We ran HSE06 on Au2Al2Te3Se in C2, no. 5 and found that its HSE06 hole complexity factor is 1.0, its hole mass mh along the lowest-mass direction with the HSE06 hybrid functional is 0.19 m_0, its HSE06-calculated hole mass mh along the highest-mass direction is 0.77 m_0, its minimum vertical separation between the two highest valence bands near the VBM (HSE06) is 0.13 eV, its assured hole complexity factor calculated with the HSE06 hybrid functional is 1.0 and its assured DOS mass md* for holes from HSE06 is 0.36 m_0. When Y3MgO in Pm-3m, no. 221 is calculated with r2SCAN, the magnetization M is 0.0 μB per atom. When PbBiO(AsO4) in C2/m, no. 12 is calculated with r2SCAN, an upper bound, the energy gain from the polar distortion is 0.0 meV per atom and the energy barrier for polarization reversal is 0.0 meV per atom. We ran RPBE on the (110) surface of chalcopyrite cadmium germanium arsenide in I-42d, no. 122 (remark: relaxed again to a volume 12% larger than its try's) and found that its DFT-RPBE adsorption energy E_ads of H is 0.19 eV. We ran r2SCAN on the (111) surface of BaSn3S4 in Pm, no. 6 and found that its surface energy σ is 0.3 J m-2. We ran r2SCAN+rVV10 on the (011) surface of KNaSe in Pnma, no. 62 and found that its surface energy σ is 0.5 J m-2. When Cu2HgSnTe3Se in Cm, no. 8 is calculated with r2SCAN+rVV10, the elastic shear modulus is 20 GPa and the Young's modulus of elasticity is 54 GPa. We ran r2SCAN+rVV10 on ErAsSe in P4/nmm, no. 129 and found that its E_f is -1.7 eV per atom. We ran r2SCAN on Hf4TiN5 in C2/m, no. 12 and found that its elastic shear modulus is 166 GPa and its Young's modulus of elasticity is 413 GPa. We ran HSE06 on As2SeS2 in R-3m, no. 166 and found that its theoretical minimum direct band gap is 1.20 eV. Experiment gives Na2PdO2 (orthorhombic) a density of 4.6 g/cm³ (X-ray density, X-ray diffraction). We ran r2SCAN on Na2PdO2 in Immm, no. 71 and found that its volumetric mass density is 4.57 g/cm^3, its energy relative to the most stable decomposition products is -77 meV per atom and its cohesive energy is 3.63 eV per atom. When double perovskite Ba2YBiO6 in Fm-3m is calculated with r2SCAN+rVV10, the E_f is -2.7 eV per atom. When Sc6TeO12 in R-3, no. 148 is calculated with G0W0 from r2SCAN, the theoretical G₀W₀ quasiparticle band gap is 5.99 eV. When Ba2SnAs2 in P21/c, no. 14 is calculated with r2SCAN+rVV10, the elastic shear modulus is 21 GPa and the Young's modulus of elasticity is 54 GPa. When the (310) surface of Mg3Rh3Ga in Cmmm, no. 65 is calculated with r2SCAN, the surface energy σ is 1.5 J m-2. We ran r2SCAN on Hf12TiN7 in R-3 and found that its E_f is -1.3 eV per atom.